DFT results

PBE run on Rb4FeSbCl12 (P4/mmm), -3% equibiaxial strain in (001), other strain components zero finished: total magnetic moment per atom = 0.27 μ_B/atom
PBEsol run on HfCoPtSi2 (Cmme), in the unit cell of HfCoNiSi2 finished: density of states within about 0.2 eV of the Fermi energy = 0.442 states/eV per atom
PBEsol run on half-Heusler ScAuSn (F-43m) (remark: without LO-TO splitting) finished: highest Γ-point phonon frequency = 202 cm-1
CHGNet 0.3.0 (machine-learned potential) run on MnCoB4 (Pmm2), -1.2% (001) biaxial strain finished: cell volume per atom = 7.7 A^3/atom